DFT results

adsorbate-free buckled-dimer Si(100)-p(2×2) surface, one impact of a neutral 50 eV Ar atom, incident at 90° to the surface plane, undeflected path 1.79 and 0.84 Å from Si atoms at the top and 1.4 Å below it, respectively, target temperature 0 K, depth increasing inward from the highest host atom; r2SCAN molecular dynamics (remark: one trajectory, not a mean); kinetic energy carried by the projectile 0.8 fs into the trajectory: 49.99 eV; kinetic energy carried by the projectile 5 fs into the trajectory: 49.89 eV; kinetic energy carried by the projectile 9.2 fs into the trajectory: 49.42 eV; kinetic energy carried by the projectile 13.4 fs into the trajectory: 48.00 eV; kinetic energy carried by the projectile 17.8 fs into the trajectory: 44.81 eV; kinetic energy carried by the projectile 22.3 fs into the trajectory: 39.32 eV
clean Pt(111), one impact of a neutral 4 eV Xe atom, approach at 45° from perpendicular, extrapolated incoming path passing two first-layer Pt atoms at 0.94 and 1.90 Å, target temperature 0 K, depth increasing inward from the highest host atom; r2SCAN molecular dynamics (remark: the total energy wasn't well conserved; one trajectory, not a mean); kinetic energy carried by the projectile 137.1 fs into the trajectory: 2.49 eV; kinetic energy carried by the projectile 173.1 fs into the trajectory: 2.39 eV; kinetic energy carried by the projectile 245.1 fs into the trajectory: 2.66 eV; kinetic energy carried by the projectile 311.1 fs into the trajectory: 2.73 eV; kinetic energy carried by the projectile 347.1 fs into the trajectory: 2.71 eV; kinetic energy carried by the projectile 419.1 fs into the trajectory: 2.65 eV
graphite(0001) surface, one impact of a neutral 5 eV Ar atom, approach at 60° from perpendicular, extrapolated incoming path passing two first-layer C atoms at 1.74 and 1.03 Å, target temperature 0 K, depth increasing inward from the highest host atom; r2SCAN molecular dynamics (remark: the total energy wasn't well conserved; one trajectory, not a mean); kinetic energy carried by the projectile 88.4 fs into the trajectory: 3.57 eV; kinetic energy carried by the projectile 119.6 fs into the trajectory: 3.76 eV; kinetic energy carried by the projectile 135.2 fs into the trajectory: 3.80 eV; kinetic energy carried by the projectile 150.7 fs into the trajectory: 3.81 eV; kinetic energy carried by the projectile 181.9 fs into the trajectory: 3.82 eV
clean W(110), one impact of a neutral 5 eV H atom, perpendicular incidence, nominal impact point 0.1 Å from the topmost W, incidence axis 0.10 Å from W in the top layer and 1.48 Å from W 2.1 Å below that layer, T$_s$ = 0 K, depth zero at the host's topmost atom and increasing into the bulk; r2SCAN molecular dynamics (remark: one trajectory, not a mean; leaves out the loss to the electrons, which may be larger); kinetic energy carried by the projectile 0.3 fs into the trajectory: 5.41 eV; kinetic energy carried by the projectile 2.2 fs into the trajectory: 6.64 eV; kinetic energy carried by the projectile 3.9 fs into the trajectory: 7.10 eV; kinetic energy carried by the projectile 5.9 fs into the trajectory: 0.04 eV; kinetic energy carried by the projectile 6.8 fs into the trajectory: 3.63 eV; kinetic energy carried by the projectile 8.7 fs into the trajectory: 7.13 eV
pristine ($\bar{1}$11) facet of m-HfO$_2$, one impact of a neutral 25 eV He atom, incident along the normal, aimed at a point 0.1 Å from the highest Hf atom, on a line that passes 1.69 Å from O at the top and 0.10 Å from Hf 0.9 Å below the top, slab at 0 K, depths below the host's highest atom, negative above it; r2SCAN molecular dynamics (remark: one trajectory, not a mean); kinetic energy carried by the projectile 13.4 fs into the trajectory: 22.72 eV; kinetic energy carried by the projectile 15.4 fs into the trajectory: 22.93 eV; kinetic energy carried by the projectile 17.3 fs into the trajectory: 22.96 eV
rearranged form of amorphous SiO2 with F, one impact of a neutral 15 eV Ar atom, incident along the normal, aimed at a point 0.1 Å from the highest Si atom, on a line that passes 0.89 Å from F 0.8 Å above the top and 0.10 Å from Si 0.4 Å below the top, slab at 0 K, depths below the host's highest atom, negative above it; r2SCAN molecular dynamics (remark: the total energy wasn't well conserved; one trajectory, not a mean; a learned potential made the glass); kinetic energy carried by the projectile 89.9 fs into the trajectory: 1.64 eV; kinetic energy carried by the projectile 110.9 fs into the trajectory: 1.73 eV
MoS$_2$ in the monolayer limit, one impact of a neutral 25 eV H atom, incident along the normal, aimed at a point 0.1 Å from the highest Mo atom, on a line that passes 1.77 Å from S at the top and 1.80 Å from S at the top, slab at 0 K, depths below the host's highest atom, negative above it; r2SCAN molecular dynamics (remark: one trajectory, not a mean); kinetic energy carried by the projectile 5.2 fs into the trajectory: 0.45 eV; kinetic energy carried by the projectile 6.3 fs into the trajectory: 22.41 eV; kinetic energy carried by the projectile 7.3 fs into the trajectory: 23.87 eV; kinetic energy carried by the projectile 8.2 fs into the trajectory: 24.05 eV; kinetic energy carried by the projectile 10 fs into the trajectory: 24.03 eV; kinetic energy carried by the projectile 11 fs into the trajectory: 24.01 eV
clean Cu(111), one impact of a neutral 5 eV F atom, perpendicular incidence, nominal impact point 0.1 Å from the topmost Cu, incidence axis 0.10 Å from Cu in the top layer and 1.36 Å from Cu 2.1 Å below that layer, T$_s$ = 0 K, depth zero at the host's topmost atom and increasing into the bulk; r2SCAN molecular dynamics (remark: the total energy wasn't well conserved; one trajectory, not a mean); kinetic energy carried by the projectile 1.1 fs into the trajectory: 6.91 eV; kinetic energy carried by the projectile 8.4 fs into the trajectory: 8.10 eV; kinetic energy carried by the projectile 15.2 fs into the trajectory: 7.16 eV; kinetic energy carried by the projectile 20.1 fs into the trajectory: 0.25 eV; kinetic energy carried by the projectile 29.2 fs into the trajectory: 3.28 eV; kinetic energy carried by the projectile 40.9 fs into the trajectory: 2.40 eV
rearranged amorphous Si$_3$N$_4$ with NH$_2$ and NH groups, one impact of a neutral 35 eV Ar atom, incident along the normal, aimed at a point 0.1 Å from the middle of the widest gap between the top atoms, on a line that passes 1.87 Å from H 2.1 Å below the top and 0.54 Å from N 3.1 Å below the top, slab at 0 K, at the moment of the greatest force on the projectile; r2SCAN molecular dynamics (remark: the total energy wasn't well conserved; one trajectory, not a mean; a learned potential made the glass); projectile kinetic energy: 17.44 eV
clean Mo(110), one impact of a neutral 5 eV H atom, perpendicular incidence, nominal impact point 0.1 Å from the topmost Mo, incidence axis 0.10 Å from Mo in the top layer and 1.47 Å from Mo 2.1 Å below that layer, T$_s$ = 0 K, depth zero at the host's topmost atom and increasing into the bulk; r2SCAN molecular dynamics (remark: one trajectory, not a mean; leaves out the loss to the electrons, which may be larger); kinetic energy carried by the projectile 0.3 fs into the trajectory: 5.64 eV; kinetic energy carried by the projectile 2.1 fs into the trajectory: 6.82 eV; kinetic energy carried by the projectile 3.8 fs into the trajectory: 6.98 eV; kinetic energy carried by the projectile 5.9 fs into the trajectory: 0.07 eV; kinetic energy carried by the projectile 6.8 fs into the trajectory: 3.92 eV; kinetic energy carried by the projectile 8.7 fs into the trajectory: 7.02 eV